Simulation summary

Crystal & Symmetry & System & Theory & Remark & Result \\
\hline
α-quartz SiO2 & P3221, #154 & pair made of a carbon-on-oxygen substitution and a phosphorus-on-silicon substitution (CO–PSi), μ_tot(q = +1) = 2 μB, μ_tot(q = 0) = 1 μB & hybrid DFT (HSE06) & such barriers missed their lab check, and real ones can be far lower & Marcus barrier for electron capture in charge state +1 1.92 eV; classical hole capture barrier at charge 0 from the configuration coordinate diagram 0.77 eV; Marcus activation energy for hole capture by the defect in charge state 0 0.65 eV \\
rutile TiO2 & P42/mnm & vacancy of O, net spin 0 μB at charge +2 and 1 μB at charge +1 & HISS & depends on the cell's size; the host also self-traps holes; from an extrapolated curve; such barriers missed their lab check, and real ones can be far lower & Marcus activation energy for hole capture by the defect in charge state +1 1.12 eV \\
3C-SiC & - & scandium-on-silicon substitution (ScSi), μ_tot(q = +1) = 0 μB, μ_tot(q = 0) = 1 μB & DD-r2SCAN & the spin is unsure; may be a broken-symmetry spin state; other motions may carry the capture; from an extrapolated curve; such barriers missed their lab check, and real ones can be far lower & Marcus barrier for electron capture in charge state +1 2.10 eV \\
monoclinic HfO2 & P21/c, #14 & pair made of a niobium-on-hafnium substitution and hydrogen in an interstitial position (Nb_Hf–H_i), μ_tot(q = +1) = 1 μB, μ_tot(q = 0) = 0 μB, q = +1 in a metastable atomic configuration & DFT (r2SCAN) & a lower electronic state was found; one vibration describes it poorly; the host also self-traps holes; such barriers missed their lab check, and real ones can be far lower & Marcus activation energy for hole capture by the defect in charge state 0 0.00 eV \\